First-principles data

Formula	Space group	Case	Theory	Remark	Result
amorphous InGaZnO_x (In/Ga/Zn molar ratio 3/1/1)	-	In atom (with a share of the trapped electrons; neighbours O at 2.15, 2.17, 2.20, 2.21 and 2.39 Å; nearest metal In at 2.87 Å; 6.51 Å from the defect) at interstitial H (charge -1; as a hydroxyl; nearest metals Ga at 2.4 Å, Ga at 2.4 Å, In at 3.0 Å, In at 3.0 Å and Zn at 3.3 Å)	r2SCAN ΔSCF	not checked against measurements; a learned potential made the glass; metals trap two of the electrons, and in HSE06 such forms are almost never as stable as charge +1; includes a lasting rearrangement of the glass; without the cell's charged background, about 0.2 eV higher per unit of positive charge	core-electron binding energy shift ΔCEBE of In 3d from the In mean in the defect-free film -0.32 eV
gaseous TaCl3(OtBu)	-	name: (tert-butoxo)trichlorotantalum	binary-encounter-Bethe (BEB) theory on G0W0 levels//ωB97X-D3(BJ)	not checked against measurements	electron-impact ionisation rate coefficient for Maxwellian electrons at kT = 2 eV 7.6e-16 m³/s; electron-impact ionisation rate coefficient for Maxwellian electrons at kT = 3 eV 5.7e-15 m³/s; electron-impact ionisation rate coefficient for Maxwellian electrons at kT = 5 eV 3.7e-14 m³/s; electron-impact ionisation rate coefficient for Maxwellian electrons at kT = 10 eV 1.9e-13 m³/s
single Au adatom at a type-A step edge (square microfacet) of Hf(0001)	-	-	RPBE	the slab's magnetism may be an artefact	relative energy of the lower-edge step site (terrace = 0) -0.226 eV
initially bare Mo(100), then modified (added N: 15.2 per nm²)	-	recoil ejection of N from the surface, kick along the outward normal to the N atom, which has 3 N-Mo bonds to the surface and is outermost, 0.79 nm² cell at 0 K	r2SCAN molecular dynamics	not checked against measurements	est. post-escape outward K.E. of N (recoil energy 8.299 eV) 0.16 eV; est. post-escape outward K.E. of N (recoil energy 11.22 eV) 3.25 eV
clean, distorted cubic TaN(100) surface	-	surface Ta atom (bonded to 5 N, and to 2 C of the adsorbate; 0.6 Å below the adsorbate-free surface's top heavy atom; one of 2 alike) beside intact adsorbed benzene, coverage 0.65 per nm²	r2SCAN ΔSCF on r2SCAN+rVV10 geometries	its lab check passed, but had no case like this; the thin slab distorts; the surface is metastable, as it has a lower form; the slab is probably too thin, so it may be 0.4 eV off; its calibration, in a metal, may not carry over	E_B(Ta 4f7/2) (E_F = 0, calibrated to one experimental line) 23.92 eV
C diffusion along the coincidence interface of Cu(111) with Mo(110)	-	matched at 10:8 surface cells, rotated by 5.3°, Mo strained by 0.3% and -1.7%	RPBE	the same calculation in r2SCAN missed its lab check; an idealized interface	interstitial C migration energy along [-101] 0.98 eV; interstitial C migration energy along [1-21] 1.22 eV
single Ru adatom at a square-microfacet (A-type) step on Ru(0001) with Co occupying every third site along its edge	-	-	RPBE	the same calculation in r2SCAN+rVV10 missed its lab check on barriers; functionals disagree on its spin; the added element's arrangement is assumed	terrace migration energy for hopping, upper terrace 0.665 eV; E_a for hopping along the step foot 1.253 eV; step-down diffusion barrier via the hopping mechanism, relative to the upper-edge site 0.873 eV; excess energy of the hop-down transition state over the terrace-hop transition state 0.402 eV; step-down diffusion barrier via atomic exchange, relative to the upper-edge site 0.584 eV; excess energy of the exchange-descent transition state over the terrace-diffusion transition state 0.113 eV
HfZrO4	#7	Ga_Hf-V_O complex, polar orthorhombic phase, Hf and Zr in alternate (001) planes, charge -2, spin 1/2, on the O site with 2 Hf and 1 Zr at a mean 2.11 Å, about C1 symmetry, nucleus: Ga with 2 O at 1.97 to 2.04 Å, part of the defect, 3.05 Å from the atom with the most spin	r2SCAN on HSE06 geometries	-	e²qQ/h for ⁶⁹Ga -37.9 MHz; atomic spin population (Voronoi partitioning) 0.236 electrons
bare (111)-oriented gold surface	-	ordered monolayer of the phosphonic acid C11H25O4P (R-PO(OH)2 → RPO3H* + ½ H2, R = 11-hydroxyundecyl), 3.43 molecules per nm², 1 per cell	BEEF-vdW on rev-vdW-DF2 geometries	this kind of calculation missed its lab check; such changes were mostly too negative; without the herringbone reconstruction	work function shift ΔΦ on coating 0.32 eV
second intermediate in the aqueous cleavage of the Si-O bond of SiF3-OTi(OH)3 (a cluster model of a silicate of Ti) by H3PO4	-	3 further explicit waters, etchant at 1 mol/L, associative path; at this point: adduct	ωB97M-V/SMD//B3LYP-D4	-	Si-O Wiberg bond order (bond to the leaving group) 0.67; partial charge on the central Si from IAO population analysis 2.01 e; IAO charge q(O) of the leaving atom -0.88 e
LaCl2(CO)⁺ formation from gas-phase LaCl3(CO) (e⁻ + LaCl3(CO) → LaCl2(CO)⁺ + Cl + 2e⁻)	-	-	PBE0-D3(BJ)//ωB97X-D3(BJ)	not checked against measurements	minimum energy thermochemically required for the reaction at 0 K 11.11 eV
β-Si3N4(0001) with 6.0 OH and 6.0 NH per nm²	-	N atom (in C11H24HfN3; bonded to 2 C and Hf; N-C 1.45 Å, N-Hf 2.12 Å) of reacted HfCp(NMe2)3 (turned into C11H24HfN3 (with H from the slab, on O)), coverage 0.67 per nm²	HSE06 ΔSCF on r2SCAN+rVV10 geometries	not checked against measurements; the surface is metastable, as it has a lower form; other products may be lower	N 1s CLS referenced to N bonded to 2 C and Hf in free CpHf(NMe2)3, average of 3 like atoms -0.34 eV
amorphous Ga-Zn oxide (Ga:Zn = 1:1)	-	O atom (bonded to 2 Ga and 2 Zn; 3.68 Å from the defect) at interstitial H (charge +1; as a hydroxyl; nearest metals Ga at 2.4 Å, Zn at 2.4 Å, Ga at 3.0 Å, Zn at 3.1 Å and Zn at 3.5 Å)	DFT-r2SCAN	not checked against measurements; a learned potential made the glass; without the cell's charged background, about 0.2 eV higher per unit of positive charge; with the core hole its sign may differ	ΔE_B(O 1s, initial state) with respect to the pristine-film O average 0.12 eV; O 1s binding energy shift in the initial-state approximation, relative to the same atom without the defect 0.23 eV
diamond-cubic Ge	Fd-3m	In on Ge's site next to a vacancy of Ge, at the measured lattice, charge 0, spin 1/2, about C2h symmetry, nucleus: Ge with 3 Ge at 2.46 to 2.50 Å and 1 In at 2.87 Å, with the most spin, mean of 2 alike	DD-PBE0 on HSE06 geometries	probably depends on the cell's size; sensitive to the k-mesh; rough, as it's sensitive to the k-mesh; the isotropic part lacks core polarization	a_iso(⁷³Ge) -66.8 MHz; ⁷³Ge anisotropic hf coupling A_aniso (A∥ = A_iso + 2A_aniso) -4.91 MHz
gas-phase reaction SiCl2(OH)2 + H2O → SiCl(OH)3 + HCl	-	-	ωB97X-D3(BJ)	-	activation entropy at 298 K and 1 bar relative to the separated reactants on the singlet surface -170.7 J/(mol K); ΔZPVE from the separated reactants to the singlet TS 13.0 kJ mol⁻¹
α-cristobalite SiO2(101) surface with 4.9 single silanol groups per nm²	-	band of the bend of OH bonded to Si (mixed with the Si-O stretch of OH bonded to Si; motion of the slab's own bonds; one mode per cell) at the reacting site before the step O-H* + SiH2I2 → O-SiH2I* + HI, 1.6 nm² cell	DFT-PBEsol	not checked against measurements	out-of-plane IR intensity per cell 11 km/mol